At the scalar-relativistic Hartree-Fock level, a two-atom system of uncharged Ar and Se in free space (zero of energy at infinitely separated atoms, lowest electronic state obtained) (remark: not checked against measurements) shows an interaction energy (3 Å apart) of 0.267 eV and an interaction energy (3.25 Å apart) of 0.123 eV.
According to r2SCAN+rVV10, initially bare TiN(100), after replacing 8.4 N per nm² by 2 O each (0.71 nm² cell) (remark: a rebuilt layer, which a real surface needn't reach) has a mean Bader charge before the modification (surface Ti bonded to 1 O of the added atoms) of 1.78 e, a mean Bader charge after the modification (surface Ti bonded to 1 O of the added atoms) of 1.91 e, a mean length of the intact back bonds to N before the modification (surface Ti bonded to 1 O of the added atoms) of 2.110 Å and a mean length of the intact back bonds to N after the modification (surface Ti bonded to 1 O of the added atoms) of 2.110 Å.
At the B3LYP-D4/C-PCM level, the third transition state in the aqueous oxidation of the Ga-As bond of Ga(OH)2(H2O)-AsH2 (a cluster model of GaAs) by H2O2 (3 further explicit waters, etchant at 1 mol/L, multistep oxidation; at this point: Ga-O forms and Ga-As breaks) shows a Ga-As distance (bond to the leaving group) of 2.553 Å, a magnitude of the imaginary frequency of 57 cm-1, a Ga-O distance (forming bond) of 3.028 Å and an angle between the forming bond and the bond to the leaving group of 175 degrees.
According to r2SCAN, a Zn atom (bonded to 4 O; 3.78 Å from the defect) at interstitial H (charge -1; as a hydroxyl; nearest metals Ga at 2.4 Å, In at 2.6 Å, Ga at 2.7 Å, Zn at 2.8 Å and In at 3.3 Å) in InGaZnO4 in the amorphous phase (remark: not checked against measurements; a learned potential made the glass; it may ionize in a larger cell; metals trap two of the electrons, and in HSE06 such forms are almost never as stable as charge +1; without the cell's charged background, about 0.2 eV higher per unit of positive charge; with the core hole its sign may differ) has an initial-state Zn 1s binding-energy shift (relative to its element's mean in the defect-free film) of 0.12 eV and an initial-state Zn 1s binding-energy shift (relative to the same atom without the defect) of -0.15 eV.
According to r2SCAN on r2SCAN+rVV10 geometries, Ta-doped 2H-MoSe2 (P63/mmc, 12.5% of Mo sites substituted, 2.0×10²¹ cm⁻³) (bulk layered solid, periodic dopant array in the neutral charge state, lattice constrained to that of the undoped solid (r2SCAN+rVV10)) (remark: the same calculation in HSE06 missed its lab check) has a change from spin-orbit coupling in the optical effective mass (undoped host with as many holes in rigid bands) of 5 %.
At the HSE06 on r2SCAN geometries level, a Zn atom (neighbours O at 1.89, 2.01 and 2.46 Å; nearest metal Zn at 2.87 Å; 1.51 Å from the defect) with the most spin in its sphere at an O vacancy holding one H (charge 0; as H on metal; the missing O was bonded to 4 Zn; nearest metals Zn at 1.5 Å, Zn at 2.3 Å, Zn at 2.9 Å, Zn at 3.1 Å and Zn at 3.2 Å) in amorphous In-Ga-Zn oxide (In:Ga:Zn = 1:1:4) (remark: not checked against measurements; a learned potential made the glass; it may ionize in a larger cell; the isotropic part lacks core polarization; this form is never the stable one in HSE06) shows an isotropic ⁶⁷Zn hyperfine coupling of 585 MHz, a principal ⁶⁷Zn hyperfine value (smallest in size) of 574 MHz, a principal ⁶⁷Zn hyperfine value (middle in size) of 576 MHz and a principal ⁶⁷Zn hyperfine value (largest in size) of 603 MHz.
According to RPBE//rev-vdW-DF2, the reaction TaF5(g) + 5/2 [AlH(CH3)2]2(g) → Ta(s) + 1/2 Al(CH3)3(g) + 4 Al(CH3)2F(g) + 1/2 Al(CH3)F2(g) + 5/2 H2(g) (remark: this method missed its lab check, putting depositions too far uphill) has an electronic reaction energy of -0.15 eV, a reaction free energy with each gas at 1 bar (200 °C) of -3.26 eV, a reaction free energy with each gas at 1 bar (300 °C) of -3.86 eV and a reaction free energy with each gas at 1 bar (400 °C) of -4.47 eV.
At the r2SCAN-D4//ωB97X-D3(BJ) level, the gas-phase reaction e + Cr(CO)6 → CO⁺ + Cr(CO)5 + 2e shows a thermochemical threshold energy at 0 K of 15.77 eV.
According to transition-state theory with Eckart tunneling on ωB97M-V//ωB97X-D3(BJ), the exchange reaction MoO2Cl2(g) + Si2H6(g) → MoH(O)2Cl(g) + SiH3SiH2Cl(g) (remark: not checked against measurements) has a log10 of the reaction probability per collision (100 °C, high-pressure limit) of -20.2, a log10 of the reaction probability per collision (200 °C, high-pressure limit) of -17.0, a log10 of the reaction probability per collision (300 °C, high-pressure limit) of -14.9 and a log10 of the reaction probability per collision (400 °C, high-pressure limit) of -13.4.
At the rev-vdW-DF2//r2SCAN+rVV10 level, the etch step *AuBr + *Br → AuBr2(g) (the Au is an adatom, and takes Br from the terrace) on Au(111) with 0.9 Br per nm² on its terrace (1.16 nm² cell) (remark: not checked against measurements; its electronic state is in doubt; the open-shell product is less sure) shows a reaction energy (to the separated products) of 2.15 eV and a desorption energy of the gaseous product of 2.51 eV.
According to HSE06, N_i in β-silicon nitride (P6_3/m) (net magnetization 1 μB (q = 0), 0 μB (q = -1), metastable geometry for q = 0) has a transition level above valence band (0/-1) of 1.84 eV and a transition level below conduction band (0/-1) of 3.93 eV.
According to r2SCAN+rVV10, a zero-bias junction of w-Ga0.67Sc0.33N(0001) with N-terminated TaN(111) on both sides (8-cation-plane alloy film, zigzag-chain minority-cation order, TaN (rock salt) strained to match, abrupt contacts, single-domain state, planes indexed from the contact P points away from) (remark: not checked against measurements; the electrode is strained by up to 6.5%; an electrode reconstructed) has a mean cation Bader charge in cation plane 1 of 1.72 e, a mean cation Bader charge in cation plane 2 of 1.71 e, a mean cation Bader charge in cation plane 3 of 1.70 e, a mean cation Bader charge in cation plane 4 of 1.70 e, a mean cation Bader charge in cation plane 5 of 1.70 e and a mean cation Bader charge in cation plane 6 of 1.70 e.
According to scalar-relativistic r2SCAN, a two-atom system of uncharged B and Ag in free space (silver projectile, boron target at rest, energies in the laboratory system, classical scattering by the repulsive branch of the lowest state identified) (remark: not checked against measurements) has a nuclear stopping cross section (at 1098 eV) of 428 eV Å², a nuclear stopping cross section (at 3294 eV) of 758 eV Å², a nuclear stopping cross section (at 10979 eV) of 1170 eV Å² and a nuclear stopping cross section (at 32936 eV) of 1510 eV Å².
According to PBEsol, the step along [-12-10] (that of faces tilted towards (0001)) on the (10-11) surface of ruthenium (P6_3/mmc) (one-layer step derived from non-reconstructed vicinal (10-12), 6.0 Å terraces capped by a narrowly spaced plane pair, energetically preferred edge termination at the PBEsol level, its lowest-coordination site being Ru with 7 nearest neighbors, results for the Ru atom having 7 neighbors inside a 3.15 Å radius) has an outward displacement from the bulk site (normal to the vicinal surface) of -0.15 Å, a mean change in its bond lengths from the bulk of -2.7 % and a centre of its occupied d states (relative to the Fermi level) of -2.60 eV.
At the PBE0-D3(BJ)//ωB97X-D3(BJ) level, dissociative ionization of gaseous Mg(SH) by electron impact yielding Mg⁺ + SH + 2 e⁻ (remark: not checked against measurements) shows a thermochemical threshold energy at 0 K of 9.66 eV.
At the r2SCAN+rVV10 level, HfO2:Al,Si (P21/c monoclinic), Al on 6.25% and Si on 3.12% of cation sites, compensating vacancies on 1.56% of O sites (relaxed lattice parameters and positions (zero stress), one Hf29Al2SiO63 SQS, no configurational averaging) (remark: not checked against measurements) shows a mean optical permittivity of 4.41.